Calculated properties

crystal  system  theory  remark  shortest adsorbate–surface O–Ti distance [Å]  largest Δr(C–O) upon adsorption [Å]  largest Δr(O–H) upon adsorption [Å]
EtOH adsorbed on bare TiN(111), ending in Ti  coverage 1.08 per nm², intact  r2SCAN+rVV10  the slab's magnetism is unchecked; the slab's magnetism is probably much exaggerated; at best metastable, as a reacted form is lower in r2SCAN+rVV10  2.29  0.057  0.022